DFT results

1. gas-phase reaction Sc(nacnac)3 → Sc(nacnac)2 + nacnac, nacnac: N,N'-dimethyl-2,4-pentanediiminato: PBE0-D3(BJ) shortest Sc-N distance to the leaving ligand in the reactant 2.232 Å, longest Sc-N bond length to the leaving ligand in the reactant 2.237 Å, sum of Wiberg-Mayer bond orders to the leaving ligand 0.81, q_Bader(LG), reactant (LG = leaving group) -0.71 e, De to unrelaxed fragments 548 kJ/mol